DFT results

LAK ΔSCF on r2SCAN geometries run on amorphous multicomponent oxide with In, Ga and Zn cations in a mole ratio of 3:2:1, In atom (neighbours O at 2.07, 2.12, 2.23, 2.39 and 2.39 Å; H at 1.77 Å; nearest metal In at 3.12 Å; 1.77 Å from the defect) at an O vacancy holding two H (charge 0; as two H on metals; the missing O was bonded to 3 In and 1 Ga; nearest metals In at 2.1 Å, Ga at 2.2 Å, In at 2.4 Å, In at 2.4 Å and Ga at 3.7 Å) (remark: not checked against measurements; a learned potential made the glass) finished: core-level In 3d binding-energy shift (relative to its element's mean in the defect-free film) = -0.20 eV
PBEsol on HSE06 geometries run on α-Al2O3, Cl_{O}–Ga_{Al} center, charge +2, spin 1/2, about C1 symmetry, nucleus: Cl with 3 Al at 2.14 to 2.27 Å and 1 Ga at 2.33 Å, part of the defect, 2.76 Å from the atom with the most spin finished: quadrupole coupling eQVzz/h of ³⁵Cl = 13.8 MHz, net spin on the atom (in its Voronoi cell) = 0.009 electrons